Calculated properties

According to r²SCAN, Hf₃NiIr₂GaAl₂ (Amm2, No. 38) has a reflectance (450 nm) of 50 %, a reflectance (550 nm) of 47 %, a reflectance (633 nm) of 54 % and a reflectance (650 nm) of 55 %.

According to r²SCAN, LuAuSi (P6̄m2, No. 187) has a reflectance (450 nm) of 52 %, a reflectance (550 nm) of 61 %, a reflectance (633 nm) of 56 % and a reflectance (650 nm) of 55 %.

According to r²SCAN, La₂AgZn₁₆ (R3m, No. 160) has a reflectance (450 nm) of 68 %, a reflectance (550 nm) of 66 %, a reflectance (633 nm) of 64 % and a reflectance (650 nm) of 64 %.

According to r²SCAN, HfBe₅ (P6/mmm, No. 191) has a reflectance (450 nm) of 46 %, a reflectance (550 nm) of 50 %, a reflectance (633 nm) of 51 % and a reflectance (650 nm) of 51 %.